formula, symmetry, case, theory, remark, result
"the aqueous conversion of [Hf(C6H5O2)(OH)(H2O)5]²⁺ (dodecahedral, singlet, ligand bound by 1 phenolic O and 1 phenolic OH, protonated at coordinated phenolic O) to [Hf(C6H4O2)(H2O)6]²⁺ (dodecahedral, singlet, ligand bound by 2 phenolic O)", -, "balanced by liquid water; ligand, in any protonation state: catecholate", r2SCAN-D4/SMD//B3LYP-D4 with no outer waters, not checked against measurements, standard Gibbs energy change at 25 °C -13.7 kJ/mol
gas-phase dissociative electron attachment e⁻ + Si(iPr)Cl3 → Si(iPr)Cl2⁻ + Cl, -, -, r2SCAN-D4//ωB97X-D3(BJ), not checked against measurements, thermochemical threshold energy at 0 K 2.65 eV
aqueous oxidation of the Si-Si bond of Si(OH)-Si across the dimer of a nine-atom cage cut from Si(100) and capped with H (a cluster model of silicon) by HO2⁻, -, "with 3 extra water molecules treated explicitly, 1 mol L⁻¹ etchant, oxidation via a multistep mechanism", ωB97M-V/SMD//B3LYP-D4, this method missed its lab check, gas-phase electronic part of the Gibbs energy barrier at 25 °C 5.7 kJ/mol; continuum solvation part of the Gibbs energy barrier at 25 °C 18.6 kJ/mol; zero-point part of the Gibbs energy barrier at 25 °C 1.9 kJ/mol; thermal enthalpy part of the Gibbs energy barrier at 25 °C -3.3 kJ/mol; entropic (-TΔS) part of the Gibbs energy barrier at 25 °C 11.0 kJ/mol
Al3Zr, I4/mmm, "interstitial Al, D023 structure", RPBE + transition-state theory with r2SCAN vibrations, the same calculation in r2SCAN missed its lab check on diffusion in compounds; a lower path may exist, log10 of the defect's own diffusion coefficient in cm²/s at 300 °C (along c) -11.7
carbon dangling bond (three silicon neighbors) with added fluorine near the interface between SiO₂ and the polar faces of 4H-SiC, -, "0.9 Å from the SiO₂/4H-SiC(0001̄) C-face interface (interface 2), on the 4H-SiC side", DFT-HSE06, "one site in one model; the site was built around H, so may be tight; a lower structure may be missing; not checked against measurements", "passivation reaction energy (negative if exothermic) exchanging atoms with F2 molecules (Fermi level at mid-gap of 4H-SiC) -2.56 eV; passivation reaction energy (negative if exothermic) from HF, releasing 1/2 H2 (Fermi level at mid-gap of 4H-SiC) 0.35 eV"
wurtzite GaN, P63mc, "Si on N's site, net spin 2 μB at charge +1 and 1 μB at charge 0", r2SCAN + one-dimensional multiphonon theory with HSE06 coupling, "one charge is never the lowest (negative U); the same atoms are lower as another defect; the carrier changes its orbital on the way; from an extrapolated curve; other routes probably dominate; such values missed their lab check badly, and real capture can be far faster", direct multiphonon capture cross-section at 300 K (electron capture at charge +1) 2.1e-22 cm²
gas-phase reaction CuCp(OH2) → CuCp + H2O, -, -, a collision-limit estimate on CCSD(T)//PBE0-D3(BJ), not checked against measurements, log10 of an upper bound on the high-pressure rate constant in s⁻¹ (200 °C) 6.2; log10 of an upper bound on the high-pressure rate constant in s⁻¹ (300 °C) 7.9; log10 of an upper bound on the high-pressure rate constant in s⁻¹ (400 °C) 9.2
H-terminated Si₀.₅Ge₀.₅(100)-(2×1) surface with one H per dimer atom, -, "etch step (*Ge)SiF3 + HF(g) → *GeH + SiF4(g) (HF breaking the last Si-Ge back bond; once the site has reacted with 2 HF), reactant-state bonds at one Si centre: r(Si–F) = 1.58/1.59/1.59 Å, r(Si–Ge) = 2.37 Å, cell area = 1.22 nm²", ωB97M-V//r2SCAN+rVV10, r2SCAN+rVV10 missed its lab check on barriers; one random arrangement of the alloy, activation barrier (from the adsorbed state) 1.64 eV; transition-state energy (relative to the separated reactants) 1.38 eV; reverse barrier (from the adsorbed products) 2.98 eV
"SiMe3Cl adsorbed on fluorinated anatase TiO2(101), with 5.2 terminal F and 5.2 bridging F per nm²", -, "coverage 0.86 per nm², intact", r2SCAN+rVV10, -, deformation energy of the surface 0.01 eV; deformation energy of the adsorbate 0.01 eV; interaction energy of the deformed adsorbate and surface -0.41 eV; nonlocal dispersion term of the adsorption energy -0.29 eV
diamond cubic Si, Fd-3m, "Zn on Si's site next to Zn on Si's site, charge 0, spin 1, about D3d symmetry, nucleus: Si with 4 Si at 2.36 Å, 3.83 Å from the atom with the most spin, mean of 6 alike", r2SCAN on HSE06 geometries, the ground state is unsure; probably depends on the cell's size; the isotropic part lacks core polarization, isotropic ²⁹Si hyperfine coupling a -2.77 MHz; axial ²⁹Si hyperfine coupling b (A∥ = a + 2b) -1.10 MHz
monoclinic Ga₂O₃, -, "N atom occupying an O lattice site adjacent to a H interstitial defect, charge +1, spin 1/2, on the O site with 3 Ga at a mean 1.87 Å, about C1 symmetry, nucleus: O with 3 Ga at 1.84 to 1.96 Å, 2.68 Å from the atom with the most spin", DFT-HSE06, this charge is never the stable one, isotropic ¹⁷O hyperfine coupling a -20.6 MHz; axial ¹⁷O hyperfine coupling b (A∥ = a + 2b) -9.08 MHz; quadrupole coupling eQVzz/h of ¹⁷O 5.69 MHz; field-gradient asymmetry η 0.09; net spin on the atom (in its Voronoi cell) 0.051 electrons; net s spin on the atom (in its PAW sphere) 0.003 electrons
SiO₂ in a low-density amorphous state, -, "one Ar atom, static, min.-energy site, 1 cell, d(center–nearest atom) = 3.45 Å in pristine glass, min. contact d(Ar···O) = 3.46 Å", r2SCAN+rVV10, the glass is a bond-switching model, harmonic wavenumber of the guest with the glass held still (highest mode) 40 cm-1; harmonic wavenumber of the guest with the glass held still (2nd highest mode) 20 cm-1
TiSi₂, "Fddd, no. 70", "vacancy-assisted Ge migration, replacing silicon, with a silicon-site vacancy as its partner, axes labelled in order of increasing length a, b, c", DFT-r2SCAN, -, Bader charge of Ge (in the lowest state) -0.67 e; magnetic moment of Ge (in the lowest state) 0.0 μB; relaxation volume (in the lowest state) 2.1 Å³; shortest Ge-Ti distance (in the lowest state) 2.57 Å; shortest Ge-Si distance (in the lowest state) 2.58 Å
an intermediate of the gas-phase ligand exchange TiF4 + Al(C2H5)3 → Ti(C2H5)F3 + Al(C2H5)2F, -, "singlet, with both the old and the new bonds", ωB97X-D3(BJ), -, Ti-F distance (bond that the reaction breaks) 2.04 Å; Ti-F Mayer bond order (bond that the reaction breaks) 0.37; Al-C distance (bond that the reaction breaks) 2.23 Å; Al-C Mayer bond order (bond that the reaction breaks) 0.36; Ti-C distance (bond that the reaction forms) 2.21 Å; Ti-C Mayer bond order (bond that the reaction forms) 0.76
the transition state in the aqueous cleavage of the Ge-S bond of GeH2(OH)-SGeH3 (a cluster model of GeS2) by acid hydrolysis with H3O⁺, -, "3 further explicit waters, etchant at 1 mol/L, direct path with no adduct; at this point: Ge-O forms, Ge-S breaks and 2 H transfers", ωB97M-V/SMD//B3LYP-D4, -, Ge-S Wiberg bond order (bond to the leaving group) 0.60; intrinsic atomic orbital charge on the central Ge 0.98 e; intrinsic atomic orbital charge on the leaving S -0.38 e; Ge-O Wiberg bond order (forming bond) 0.29
one extra Rh atom in 7% F fluorosilicate glass (SiOF), -, "defect charge 0, ensemble average over cells", DFT-r2SCAN, the glass is a bond-switching model, Bader charge of Rh (at the transition state of migration) 0.06 e; net spin moment (at the transition state of migration) 1 μB; distance from Rh to its nearest atom (at the transition state of migration) 2.14 Å; strain energy of the glass (at the transition state of migration) 1.62 eV
a-In–Ga–Zn–O with cation ratio In:Ga:Zn = 1:2:1, -, "O vacancy (charge +1; the missing O was bonded to 2 Ga and 1 Zn; nearest metals Ga at 1.9 Å, Zn at 1.9 Å, Ga at 1.9 Å, Ga at 3.1 Å and Ga at 3.3 Å)", LAK on r2SCAN geometries, not checked against measurements; a learned potential made the glass; the structure isn't a minimum in HSE06; this form is never the stable one in HSE06, "standard deviation of the whole ESR pattern from In, Ga and H hyperfine splittings 40.4 mT; standard deviation of the whole ESR pattern from In, Ga and H hyperfine splittings (without the nucleus that adds most) 20.1 mT; participation ratio of the spin (as a share of a cell of about 170 atoms) 0.069"
Al, "Fm3̄m, no. 225", substitutional Zr atom, RPBE + defect scattering theory, -, residual resistivity in the dilute limit 5.89 μΩ cm per at.%
Ru(0001) slab with an ordered (2×2) overlayer of O adatoms in threefold hcp positions (¼ monolayer), -, "surface Ru atom (bonded to 9 Ru, and to Cl of the adsorbate; 1.2 Å below the adsorbate-free surface's top heavy atom; one of 3 alike) beside intact adsorbed TiCl4, adsorbed at an areal density of 0.99/nm²", r2SCAN+rVV10, "partly dissociated, with a bond stretched by over 18%; at best metastable, as a reacted form is lower; a bond of the surface opens", shortest bond length Ru-Ru 2.57 Å; longest bond length Ru-Ru 2.74 Å; bond length Ru-Cl (to the adsorbate) 2.42 Å
Σ83 (735)[11-2] symmetric tilt grain boundary in rock-salt HfN, -, -, PBEsol + Landauer transport, the same calculation in r2SCAN missed its lab check on pure metals' clean boundaries, specific resistance 2.08 fΩ m²; mean electron reflection probability 70.9 %; Landauer conductance per area 0.3415 ×10¹⁵ S/m²
wurtzite AlN co-doped with Mg (8.33% of cation sites) and V (4.17% of cation sites), -, "single-domain, fully relaxed Al₄₂Mg₄V₂N₄₈ supercell, one special quasi-random structure", DFT (LDA), not checked against measurements, "piezoelectric constant e33 1.71 C/m²; piezoelectric constant e31 -0.64 C/m²; piezoelectric constant e15 -0.33 C/m²; piezoelectric constant e31,f of a clamped film -1.26 C/m²"
m-HfO₂, -, "La atom occupying a Hf lattice site adjacent to a H interstitial defect, net spin moment: 0 μB for charge 0, 1 μB for charge -1", DFT-r2SCAN, one charge is never the lowest (negative U); one charge would lose its carrier to a band, mass-weighted displacement ΔQ between the charge states (0/-1) 1.94 amu^½ Å; largest displacement of an atom between the charge states (0/-1) 0.15 Å
monoclinic P21/c ZrO₂ co-doped with Sr (6.25%) and Mo (6.25%) on the cation sublattice, -, "relaxed lattice parameters and positions (zero stress), one Zr₂₈Sr₂Mo₂O₆₄ SQS, no configurational averaging", DFT-PBEsol, not checked against measurements, mean optical permittivity 5.52
reaction AlH₂(OH)(g) + e⁻ → AlH₂⁺(g) + OH(g) + 2e⁻, -, -, r2SCAN-D4//ωB97X-D3(BJ), not checked against measurements, thermochemical threshold energy at 0 K 12.62 eV